DFT results

With HISS, we obtain for near-interface O interstitial in Si4O5N2/Si(001) (2.7 Å inward from interface 1 in amorphous Si4O5N2, bonded to 1 N + 1 Si at q = 0 and to 2 Si at q = -2) (remark: one site in one model; shallow levels aren't counted) a charge state of lowest formation energy with EF at the silicon valence band edge of 0.00 e and a q(EF = EC), Si of -2 e.